First-principles data

exchange reaction Mo(CH₃)₂Cl₂(g) + Al(CH₃)₃(g) → Mo(CH₃)₃Cl(g) + Al(CH₃)₂Cl(g)
functional: ωB97M-V//ωB97X-D3(BJ)
remark: not checked against measurements
ΔH_rxn at 298 K: -27.4 kJ mol⁻¹
reaction Gibbs free energy (T = 100 °C, p = 1 bar): -28.8 kJ mol⁻¹
reaction Gibbs free energy (T = 200 °C, p = 1 bar): -29.6 kJ mol⁻¹
reaction Gibbs free energy (T = 300 °C, p = 1 bar): -30.5 kJ mol⁻¹
reaction Gibbs free energy (T = 400 °C, p = 1 bar): -31.5 kJ mol⁻¹